We ran DFT (r2SCAN) on As2 Cd1 Rb1 Ti1 [Cmmm, orthorhombic] and found that its net spin moment is 0.0 Bohr magnetons per atom.
When Cr1 O3 V1 [P1, triclinic] is calculated with r²SCAN+U (remark: the magnetic order is undecided), the net spin moment is 0.2 Bohr magnetons per atom.
We ran DFT (r2SCAN) on La2MnIrN4 [I41/a] (remark: the magnetic order is undecided) and found that its highest magnetic moment on any atom is 1.96 μB, its magnetization is 0.00 T, its magnitude of the spin polarisation of the Fermi-level density of states is 0.00 % and its energy change from FM to the most stable non-FM ordering is -6 meV per magnetic atom.
We ran DFT (r2SCAN) on Fe2 Ge1 Sn1 [P3m1, trigonal] and found that its E_f is 0.0 eV per atom.
We ran r²SCAN+rVV10 on Cu1 Mn1 P2 Zn1 [Cm, monoclinic] and found that its E_f is -0.3 eV per atom.
We ran DFT (r2SCAN) on Fe1 Ni2 [Cmcm, orthorhombic] and found that its r²SCAN-calculated μ_0M_s is 1.48 T, its μ0H_a (r2SCAN, self-consistent) is 0.4 T, its theoretical limit of the maximum energy product (self-consistent r2SCAN) is 346 kJ/m³ and its κ (magnetic hardness, r2SCAN, self-consistent) is 0.37.
When PdGa2Se4 [P21/c] is calculated with r²SCAN+rVV10, the cell volume per atom is 25 A^3/atom.
When F3 Na1 Ni1 [Cmcm, orthorhombic] is calculated with DFT (r2SCAN), the net spin moment is 0.0 Bohr magnetons per atom. As measured, F3 Na1 Ni1 (phase not stated) has a saturation moment per atom of 0.0118 μB (in a saturating field, 77 K, weak ferromagnetic moment of canted antiferromagnet).